Computed values

transition-state theory on optB88-vdW//r2SCAN+rVV10 predicts that the reaction O-H* + Ru(EtCp)2 → O-Ru(EtCp)* + EtCpH (Ru(EtCp)2 = bis(ethylcyclopentadienyl)ruthenium) at a full inhibitor layer of (3-aminopropyl)triethoxysilane (bound by APTES + H* → SiC7H18NO2* + C2H6O; 1.4 per nm²), less one molecule per cell, on a-SiO$_{2}$ (4.1 OH/nm²) (lateral cell area 1.45 nm², under 10 Pa of gas) (remark: not checked against measurements; one patch of a glass that a learned potential made; the slab has a lower form; with estimated vibrations) has a log10 of the net rate per site in s⁻¹ at 150 °C, ignoring competing reactions of -16.4 and a log10 of the net rate per site in s⁻¹ at 250 °C, ignoring competing reactions of -11.9.
transition-state theory on rev-vdW-DF2//r2SCAN+rVV10 gives the reaction O-[C6H11]* + Ru(EtCp)2 → O-Ru(EtCp)* + [C6H11]EtCp (Ru(EtCp)2 = bis(ethylcyclopentadienyl)ruthenium) at a full inhibitor layer of 3-hexyne (bound by hexyne + H* → C6H11*; 3.1 per nm²) on TiN(111) with θ(O) = 1 at the next N sites and θ(H) = 1/3 on top of the O (lateral cell area 1.62 nm², under 10 Pa of gas) (remark: not checked against measurements; from a constrained structure, not a true saddle; other bonds change too; the final products' energy is unknown; with estimated vibrations) a log10 of the net rate per site in s⁻¹ at 150 °C, ignoring competing reactions of -79.1, a log10 of the net rate per site in s⁻¹ at 250 °C, ignoring competing reactions of -64.1 and a log10 of the net rate per site in s⁻¹ at 350 °C, ignoring competing reactions of -53.9.